First-principles data

formula & symmetry & system & method & remark & configurational energy relative to the ordered C2/m structure containing 40% unlike pairs [meV atom⁻¹] \\
\hline
InSb$_{2}$Se$_{4}$ & Cm, No. 8 & Cm order & MACE-MPA-0 (machine-learned potential) & doubtful: it includes the strain energy of another functional's geometry & 5.134 \\